compound & symmetry & system & method & remark & top zone-centre optical mode [cm-1] \\
\hline
ordered Cd0.2Hg0.2Zn0.6S & R3m, rhombohedral & - & Stillinger-Weber (force field) & without LO-TO splitting & 453 \\
ordered In0.75Al0.25As & P3m1, trigonal & biaxially strained by +1.5% in the (0001) plane, cell otherwise fixed & HSE06 & without LO-TO splitting & 348 \\
ZrNbSn & I4/mmm, tetragonal & (110) plane strained biaxially by +3% & HSE06 & without LO-TO splitting & 232 \\
Ag2SbS3 & Imm2, orthorhombic & - & HSEsol & doubtful: it relaxed to a cell whose proportions differ from the given one's by over 8%; without LO-TO splitting & 365 \\